Zn$_5$Se$_4$Te in Immm was studied in r2SCAN (remark: doubtful), where its density of states within about 0.2 eV of the Fermi level equals 0.138 states/eV per atom. LiSeAsS in Cm was studied in MN12-SX, where its calculated band gap equals 1.03 eV. Within r2SCAN, Sn$_3$Si$_3$C$_4$Ge$_2$ in P3m1 (at p = 1 GPa) is found to have a volume of 16.7 Å³/atom. Within r2SCAN, CdZnTe2 in P-4m2 (+3% uniaxial strain along [110], other dimensions held) is found to have an onset of strong absorption (10 per μm) of 2.507 eV, a reflectance at 589 nm of 27.71 %, a refractive index at 589 nm of 3.200, an extinction coefficient at 589 nm of 0.257, a refractive index at 193 nm of 1.542 and an extinction coefficient at 193 nm of 2.340. Within TASK, ScAgSe$_2$ in R$\bar{3}$m is found to have a mean electron mass of 1.07 m_e. Within MACE-MPA-0 (machine-learned potential), CsRb$_2$PO$_4$ in I$\bar{4}$2m is found to have an energy of formation of -2.24 eV/atom. Within PET-OMAD-S (machine-learned potential), Nb7Ni6 in R-3m (-2% uniaxial strain along [1-100]) is found to have a volume of 14.0 Å³/atom. Within LDA, ZnAuSb in P63mc (+3% biaxial strain in the (0001) plane) is found to have a calculated band gap of 0.00 eV. Hf5C4O in R-3m (-3% uniaxial strain along [11-20]) was studied in PBEsol, where its calculated band gap equals 0.00 eV. Within SOGGA11, C$_4$H$_5$N$_3$Se in P$\bar{1}$ (constrained to the C$_4$H$_5$N$_3$S lattice) (remark: doubtful) is found to have a hole mass (harmonic mean over directions) of 3.612 m_e. Within r²SCAN+rVV10, C$_{10}$H$_{10}$I$_2$N$_2$Pd in C2/m (remark: doubtful) is found to have a hole mass (harmonic mean over directions) of 2.462 m_e. Sb$_2$O$_2$Se in Immm (at p = 0.5 GPa) was studied in r2SCAN, where its volume equals 20.6 Å³/atom.